Calculated properties

DFT (r2SCAN) predicts that Ca$_{2}$Si$_{5}$N$_{8}$ [#4] has an electron effective mass of 0.92 electron masses.
r²SCAN+rVV10 predicts that C$_{6}$H$_{4}$CuN$_{4}$O$_{2}$ [#19] has a hole mass (along a) of 5.2 m_e and a hole mass (along b) of 37 m_e.